Calculated properties

α-quartz SiO$_2$(0001) with 9.7 Q2 silanols (OH groups) per nm², etch step (*O)2SiF(OH) + HF(g) + H2O(g) → (*O)SiF2(OH) + *OH + H2O(g) (HF breaking the Si-O back bond, with H2O as the proton's relay), 1.44 nm² cell; ωB97M-V//r²SCAN+rVV10 (remark: not checked against measurements); co-adsorption energy of both molecules before reaction (negative if bound): -0.94 eV; reaction energy (from the separated reactants to the separated products): 0.32 eV; reaction energy (from the separated reactants to the separated products, at the best site found): -0.33 eV; reaction energy (from the separated reactants to the adsorbed products, before desorption): -0.23 eV
reaction Ru(dmbd)(CO)3* + O* → Ru(CH3C(CH)C(CH2)CH3)(CO)3* + OH* on Ru(10-15), dmbd: 2,3-dimethylbutadiene; RPBE//rev-vdW-DF2 (remark: this method puts whole depositions too far uphill); reaction energy (each species adsorbed separately): -1.04 eV
single gas-phase pair of neutral H and Ru atoms, lowest electronic state found, relative to the separate atoms; scalar-relativistic LDA (remark: not checked against measurements); interaction energy (1.2 Å apart): -1.572 eV; interaction energy (1.3 Å apart): -2.646 eV
the aqueous cleavage of the Si-N bond of SiH(OH)2-NHSiH3 (a cluster model of silicon nitride) by HF2⁻, 3 further explicit waters, etchant at 1 mol/L, an alternative to the lowest path found, associative path; r²SCAN-D4/SMD//B3LYP-D4 (remark: this method missed its lab check; ωB97M-V's Si-N barriers are far below those from measured etch rates); Gibbs energy barrier at 25 °C (largest rise from the reactants or any minimum reached first): 55.5 kJ/mol